First-principles data

formula	space group	system	theory	remark	result
bixbyite indium oxide	-	Mo$_{\mathrm{In}}$ defect, C2 site of the In sublattice, net charge +3, 1x10^20 defects per cm^3, ignoring scattering by free electrons and holes	r2SCAN + T-matrix and Boltzmann transport	this method missed its lab check on dopants that give free carriers; the defect's scattering is probably a little low	200 K lattice thermal conductivity 17.1 W/(m K); 400 K lattice thermal conductivity 8.32 W/(m K); 600 K lattice thermal conductivity 5.76 W/(m K)
CuAl2	I4/mcm	He migration by the interstitial mechanism	PBEsol on rescaled r2SCAN geometries	not checked against measurements	activation energy for migration along [001] neglecting zero-point energy 0.67 eV; migration energy E$_m$ along [001] including r2SCAN ZPE 0.65 eV
silicon (amorphous, hydrogenated, 10 at.% H, cell formula H$_{12}$Si$_{108}$)	-	one CH4 molecule, most favorable site in one cell, center to nearest glass atom 2.09 Å before insertion, shortest contact after insertion 2.06 Å for H–H, no thermal motion	r2SCAN+rVV10	a learned potential made the glass	13th highest harmonic frequency of the guest (host atoms fixed) 190 cm-1; 14th highest harmonic frequency of the guest (host atoms fixed) 160 cm-1
pristine Rh(111)	-	C atom (bonded to 3 H and C) of intact adsorbed EtSH, θ = 1.01 nm⁻²	PBEsol ΔSCF on r2SCAN+rVV10 geometries	not checked against measurements; at best metastable, as a reacted form is lower; the hole is probably overscreened in this small cell	core-level C 1s binding-energy shift (relative to C bonded to 3 H and C in gaseous EtSH, after adding the adsorbate-free surface's work function) -0.66 eV